According to LAK on r2SCAN geometries, a Zn atom (bonded to 4 O at 1.94 to 2.08 Å) in amorphous InGaZnO4 quenched at 270 K/ps (defect-free quenched configuration #3) (remark: such values missed their lab check; a learned potential made the glass) has a quadrupole coupling C_Q of ⁶⁷Zn of 16.0 MHz. According to HSE06 on r2SCAN geometries, a Zn atom (neighbours O at 1.93, 1.95, 1.97 and 2.16 Å; nearest metal Zn at 2.98 Å; 2.23 Å from the defect) at interstitial H (charge +1; as a hydroxyl; nearest metals Zn at 2.2 Å, Zn at 2.3 Å, In at 2.7 Å, In at 2.8 Å and Zn at 2.9 Å) in a-InZnO (In:Zn = 1:3) (remark: such values missed their lab check; a learned potential made the glass) has a quadrupole coupling C_Q of ⁶⁷Zn of 24.7 MHz and a field-gradient asymmetry η of 0.55. According to HSE06 on r2SCAN geometries, a Zn atom (bonded to 5 O at 1.93 to 2.34 Å) in amorphous Ga-Zn oxide (Ga:Zn = 1:5) (defect-free, quenched sample 2) (remark: such values missed their lab check; a learned potential made the glass) has a quadrupole coupling C_Q of ⁶⁷Zn of -31.9 MHz. At the r2SCAN with semicore states level, a Zn atom (bonded to 4 O at 1.99 to 2.04 Å) in amorphous In-Ga-Zn oxide (In:Ga:Zn = 1:1:2) (defect-free, quenched sample 3) (remark: such values missed their lab check; a learned potential made the glass) shows a quadrupole coupling C_Q of ⁶⁷Zn of 25.0 MHz. At the LAK on r2SCAN geometries level, a Zn atom (bonded to 5 O; 3.94 Å from the defect) at an O vacancy (charge 0; the missing O was bonded to 2 Ga and 1 Zn; nearest metals Zn at 1.6 Å, Ga at 1.6 Å, Ga at 2.7 Å, Zn at 3.7 Å and Ga at 3.7 Å) in a-GaZnO (Ga:Zn = 1:1) (remark: such values missed their lab check; a learned potential made the glass) shows a quadrupole coupling C_Q of ⁶⁷Zn of -26.6 MHz. According to DFT (r2SCAN), a Zn atom (bonded to 4 O; 3.97 Å from the defect) at interstitial H (charge -1; as H on metal; nearest metals Ga at 1.6 Å, Zn at 2.1 Å, In at 2.7 Å, Zn at 3.2 Å and Ga at 3.3 Å) in amorphous InGaZnO_x (In/Ga/Zn molar ratio 1/3/6) (remark: such values missed their lab check; a learned potential made the glass; usually not the lowest form at this charge; includes a lasting rearrangement of the glass) has a quadrupole coupling C_Q of ⁶⁷Zn of -14.9 MHz and a field-gradient asymmetry η of 0.86. At the HSE06 on r2SCAN geometries level, a Zn atom (bonded to 4 O at 1.95 to 2.08 Å) in amorphous InGaZnO_x (In/Ga/Zn molar ratio 3/1/2) (defect-free quenched configuration #1) (remark: such values missed their lab check; a learned potential made the glass) shows a quadrupole coupling C_Q of ⁶⁷Zn of -18.4 MHz. According to DFT (r2SCAN), a Zn atom (neighbours O at 1.94, 1.97, 1.97 and 2.10 Å; nearest metal In at 3.05 Å; 2.45 Å from the defect) at interstitial H (charge +1; as a hydroxyl; nearest metals Zn at 2.3 Å, Zn at 2.5 Å, In at 2.5 Å, In at 2.7 Å and In at 2.9 Å) in amorphous In-Ga-Zn oxide (In:Ga:Zn = 5:1:6) (remark: such values missed their lab check; a learned potential made the glass) has a quadrupole coupling C_Q of ⁶⁷Zn of 23.5 MHz and a field-gradient asymmetry η of 0.64. At the DFT (r2SCAN) level, a Zn atom (bonded to 4 O; 3.37 Å from the defect) at interstitial H (charge +1; as a hydroxyl; nearest metals Zn at 2.5 Å, Zn at 2.5 Å, Zn at 2.5 Å, Zn at 2.9 Å and Ga at 2.9 Å) in amorphous Ga-Zn oxide (Ga:Zn = 1:2) (remark: such values missed their lab check; a learned potential made the glass) shows a quadrupole coupling C_Q of ⁶⁷Zn of -12.1 MHz and a field-gradient asymmetry η of 0.55. According to DFT (r2SCAN), a Zn atom (bonded to 6 O; 2.97 Å from the defect) at interstitial H (charge +1; as a hydroxyl; nearest metals Ga at 2.3 Å, Ga at 2.3 Å, Zn at 2.7 Å, In at 2.8 Å and Zn at 3.0 Å) in amorphous InGaZnO_x (In/Ga/Zn molar ratio 2/1/2) (remark: such values missed their lab check; a learned potential made the glass) has a quadrupole coupling C_Q of ⁶⁷Zn of 7.5 MHz and a field-gradient asymmetry η of 0.08. According to LAK on r2SCAN geometries, a Zn atom (bonded to 3 O; 3.80 Å from the defect) at an O vacancy holding one H (charge +1; as H on metal; the missing O was bonded to 1 In, 1 Ga and 1 Zn; nearest metals Ga at 1.8 Å, In at 2.3 Å, Zn at 2.6 Å, Ga at 3.3 Å and Zn at 3.5 Å) in amorphous In-Ga-Zn oxide (In:Ga:Zn = 2:1:1) (remark: such values missed their lab check; a learned potential made the glass) has a quadrupole coupling C_Q of ⁶⁷Zn of 54.0 MHz. At the r2SCAN with semicore states level, a Zn atom (bonded to 5 O at 1.94 to 2.23 Å) in amorphous In-Ga-Zn oxide (In:Ga:Zn = 1:1:4) (defect-free, quenched sample 3) (remark: such values missed their lab check; a learned potential made the glass) shows a quadrupole coupling C_Q of ⁶⁷Zn of 15.4 MHz. At the LAK on r2SCAN geometries level, a Zn atom (bonded to 4 O; 3.27 Å from the defect) at interstitial H (charge +1; as a hydroxyl; nearest metals Zn at 2.6 Å, In at 2.8 Å, Zn at 2.8 Å, In at 2.9 Å and Ga at 3.0 Å) in amorphous InGaZnO_x (In/Ga/Zn molar ratio 5/1/3) (remark: such values missed their lab check; a learned potential made the glass; includes a lasting rearrangement of the glass) shows a quadrupole coupling C_Q of ⁶⁷Zn of 29.1 MHz. According to HSE06 on r2SCAN geometries, a Zn atom (bonded to 4 O; 3.67 Å from the defect) at an O vacancy (charge 0; the missing O was bonded to 2 Ga and 1 Zn; nearest metals Ga at 1.5 Å, Ga at 1.6 Å, Zn at 2.1 Å, Zn at 3.4 Å and Ga at 3.5 Å) in amorphous InGaZnO_x (In/Ga/Zn molar ratio 1/2/1) (remark: such values missed their lab check; a learned potential made the glass; the sign means little, as η is near 1) has a quadrupole coupling C_Q of ⁶⁷Zn of -26.1 MHz. At the HSE06 on r2SCAN geometries level, a Zn atom (bonded to 4 O; 2.40 Å from the defect) at interstitial H (charge -1; as a hydroxyl; nearest metals Zn at 2.4 Å, Zn at 2.5 Å, In at 2.6 Å, In at 2.6 Å and In at 2.7 Å) in amorphous In-Ga-Zn oxide (In:Ga:Zn = 2:1:3) (remark: such values missed their lab check; a learned potential made the glass; metals trap two of the electrons, and in HSE06 such forms are almost never as stable as charge +1; includes a lasting rearrangement of the glass) shows a quadrupole coupling C_Q of ⁶⁷Zn of 19.9 MHz. According to DFT (r2SCAN), a Zn atom (bonded to 3 O; to 4 O without the defect; 1.56 Å from the defect) at an O vacancy (charge 0; the missing O was bonded to 2 Ga and 2 Zn; nearest metals Zn at 1.6 Å, Ga at 1.6 Å, Zn at 2.2 Å, Ga at 2.3 Å and Ga at 3.2 Å) in a-GaZnO (Ga:Zn = 5:1) (remark: such values missed their lab check; a learned potential made the glass) has a quadrupole coupling C_Q of ⁶⁷Zn of -10.2 MHz and a field-gradient asymmetry η of 0.66. According to LAK on r2SCAN geometries, a Zn atom (neighbours O at 1.94, 1.97 and 1.99 Å; H at 1.70 Å; nearest metal In at 2.97 Å; 1.7 Å from the defect) at an O vacancy holding one H (charge +1; as H on metal; the missing O was bonded to 1 In, 1 Ga and 2 Zn; nearest metals Zn at 1.8 Å, Zn at 2.1 Å, In at 2.5 Å, Ga at 2.9 Å and Zn at 3.4 Å) in amorphous In-Ga-Zn oxide (In:Ga:Zn = 4:2:3) (remark: such values missed their lab check; a learned potential made the glass) has a quadrupole coupling C_Q of ⁶⁷Zn of 16.8 MHz and a field-gradient asymmetry η of 0.15. According to DFT (r2SCAN), a Zn atom (bonded to 5 O; 3.43 Å from the defect) at interstitial H (charge -1; as H on metal; nearest metals Ga at 1.6 Å, Zn at 1.8 Å, Ga at 3.0 Å, Ga at 3.3 Å and Zn at 3.4 Å) in amorphous InGaZnO_x (In/Ga/Zn molar ratio 1/3/2) (remark: such values missed their lab check; a learned potential made the glass; usually not the lowest form at this charge) has a quadrupole coupling C_Q of ⁶⁷Zn of -13.7 MHz and a field-gradient asymmetry η of 0.27. At the DFT (r2SCAN) level, a Zn atom (neighbours O at 1.94, 1.95 and 1.96 Å; H at 1.78 Å; nearest metal Zn at 3.12 Å; 1.78 Å from the defect) at an O vacancy holding two H (charge 0; as two H on metals; the missing O was bonded to 4 In; nearest metals In at 2.3 Å, In at 2.6 Å, In at 2.6 Å, In at 2.8 Å and Zn at 3.0 Å) in a-InZnO (In:Zn = 1:2) (remark: such values missed their lab check; a learned potential made the glass) shows a quadrupole coupling C_Q of ⁶⁷Zn of 23.2 MHz and a field-gradient asymmetry η of 0.47. According to DFT (r2SCAN), a Zn atom (bonded to 4 O; 2.60 Å from the defect) at interstitial H (charge -1; as a hydroxyl; nearest metals In at 2.5 Å, Zn at 2.6 Å, In at 2.7 Å, In at 2.9 Å and In at 2.9 Å) in a-InZnO (In:Zn = 2:1) (remark: such values missed their lab check; a learned potential made the glass; it may ionize in a larger cell; metals trap two of the electrons, and in HSE06 such forms are almost never as stable as charge +1; includes a lasting rearrangement of the glass) has a quadrupole coupling C_Q of ⁶⁷Zn of 24.2 MHz and a field-gradient asymmetry η of 0.71.